Task: estimate the r2SCAN with HSE06 band edges result for As on the S site in Nd$_{10}$S$_{19}$ (P4$_2$/n, No. 86) (8g position, fractional coordinates 0.08, 0.61, 0.75, growth environment where the defect forms most readily) (remark: further charges may be stable).
Answer: formation energy at the VBM for charge state +1 0.39 eV and formation energy at the VBM for charge state -1 1.39 eV